DFT results

| crystal | space group | theory | result |
|---|---|---|---|
| potassium scandium vanadium oxide K3ScV2O8 | P-3m1 | r²SCAN | static dielectric constant ε_0 12.5 |
| Cd2SCl2 | P3m1 | r²SCAN+D4 | enthalpy of formation -1.05 eV/atom |
| rubidium chromium tin sulfide RbCrSnS4 | Pm | r²SCAN+rVV10 | VB1–VB2 splitting at the VBM 0.18 eV; closest approach in energy of the next band to the lowest conduction band in the vicinity of the CBM 0.93 eV; minimum VB1–VB2 splitting over states near the VBM 0.05 eV |
| ZnBeSe2 | I-42d | HSE | calculated VBM–CBM gap 3.57 eV |